1. wolframite nickel tungstate: DFT-HSE06 ΔHf -2.0 eV per atom; vs experiment: formation enthalpy = -1128.4 kJ/mol (298 K)
2. BaIr2B2 [I4/mmm, #139]: DFT-r2SCAN ΔHf -0.6 eV per atom
3. Na5GeAs3 (1 0 -2) surface [P21/c, #14]: the study of adsorption in HSE06 (starting from r2SCAN's structures) (remark: at this coverage) HSE06 adsorption energy of H 0.74 eV, E_ads(H) − E_ads(S) (HSE06) 1.55 eV
4. FeCoAl2 (1 0 0) surface [P4/mmm, #123]: DFT-r2SCAN specific surface energy 2.1 J m-2
5. CuAl7Ti8N16 (3 1 2) surface [P-1, #2]: DFT-r2SCAN specific surface energy 1.4 J m-2
6. Sc3MgPt2 [Pmc21, #26]: DFT-r2SCAN net spin moment 0.0 Bohr magnetons per atom
7. nickel aluminate (NiAl2O4) [Fd-3m, #227]: DFT-r2SCAN incompressibility 211 GPa
8. Ba4ZnSi3 [Pmm2], (001) surface: DFT-r2SCAN r2SCAN molecular adsorption energy of H2 -0.11 eV
9. Zn2TeSe [P3m1]: r2SCAN+rVV10 shear modulus 26 GPa, Young's modulus of elasticity 69 GPa
10. Hf3ZrO (0 0 1) surface [C2/m, #12]: RPBE (remark: on (001), next to Hf) RPBE activation energy for NH3* dissociation 0.65 eV, DFT-RPBE transition state energy for dissociative chemisorption of NH3 -0.083 eV
11. K3Au5Pb [Imma, #74]: DFT-r2SCAN computed energy gap 0.0 eV
12. Ti4CN [Imma]: DFT-r2SCAN (remark: 77% if the elements aren't told apart) surface area fraction of the dominant form on the equilibrium crystal shape 52 %
13. Pb5Te7 (3 1 0) surface [C2/m, #12]: r2SCAN+rVV10 (remark: perhaps lowered by a distortion) specific surface energy 0.2 J m-2
14. Ba2MnSe3 [Pnma, #62]: r2SCAN+rVV10 net spin moment 0.0 Bohr magnetons per atom
15. chalcopyrite BeGeAs2: py-sc-fermi, on r2SCAN's energies with HSE06's band edges log10 of the dissolved donor concentration in cm⁻³ 16.5
16. Zn2Ga2O5 [R3m]: DFT-r2SCAN (remark: without LO-TO splitting) ω_max(Γ) 679 1/cm
17. Li3IrO4 [Cmmm, #65]: DFT-r2SCAN volume per atom 9 A^3/atom
18. matlockite-type calcium fluorobromide: r2SCAN+rVV10 incompressibility 33 GPa
19. La3RuGe3 (0 2 1) surface [Cmcm, #63]: DFT-r2SCAN r2SCAN molecular adsorption energy of CH4 -0.16 eV
20. MgTi2Ir3 [P-3m1]: DFT-r2SCAN (remark: the magnetic order is undecided) net spin moment 0.1 Bohr magnetons per atom
21. CuNbO3 [C2/m], W on Cu's site: the study of a defect (r2SCAN, along one configuration coordinate) FWHM of the defect emission band at room temperature 0.43 eV, HR factor of the defect 18.8
22. WRu3Si2 [P21/m]: DFT-r2SCAN ρ 11.07 g/cc, energy above the convex hull of competing phases 127 meV atom⁻¹, atomisation energy per atom 6.37 eV per atom, density of states at the Fermi energy 0.46 per eV per atom
23. dolomite-type MnSn(BO3)2: r2SCAN+U (on a learned potential's structures, which DFT didn't relax again where its forces were small, with any size correction from that potential's own relaxations) 3D percolation barrier for interstitial H migration 1.001 eV
24. La4CoIn [F-43m, #216]: DFT (LDA) ρ 7.59 g/cc, energy above the convex hull of competing phases 27 meV atom⁻¹, density of states at the Fermi energy 1.24 per eV per atom
25. NaGaTe2 [I-42d, #122]: DD-r2SCANH with spin-orbit coupling offset of the lowest direct gap above the band gap computed with DD-r²SCANH 0.00 eV
26. ScZrSn [P4/nmm, #129]: DFT-r2SCAN volume per atom 24 A^3/atom
27. Cu7MnCr8O32 [P-1, #2]: r2SCANh volume per atom 12 A^3/atom
28. TaCuGa2 (1 0 1) surface [I4/mmm, #139]: DFT-r2SCAN specific surface energy 1.4 J m-2
29. Y5Ge2Sb2 [Cmce, #64]: DFT-r2SCAN ΔHf -1.2 eV per atom
30. NbCu [P4/nmm, #129]: r2SCAN+rVV10 net spin moment 0.0 Bohr magnetons per atom
31. Cu2B2SeS3 [C2]: DFT-r2SCAN volume per atom 15 A^3/atom
32. cubic gallium nitride: DFT-HSE06 net spin moment 0.0 Bohr magnetons per atom